Task: estimate the ωB97M-V//ωB97X-D3(BJ) result for gaseous MoCl3(NMe2)⁻ (quartet, anion of: trichloro(dimethylamido)molybdenum).
Answer: change in electronic energy from quartet to doublet 0.46 eV

Q: What does B2GP-PLYP-D3(BJ)//ωB97X-D3(BJ) give for gaseous Rh(dmae)⁻ (quartet, anion of: (2-dimethylaminoethoxo)rhodium) (remark: the doublet is spin-contaminated, so the true gap may differ much; a ground state's spin is unsure)?
A: The change in electronic energy from quartet to doublet is 0.23 eV.